Crystal; Functional; Harmonic mean of the directional hole effective masses [mₑ]
half-Heusler TiNiSi; TASK; 0.921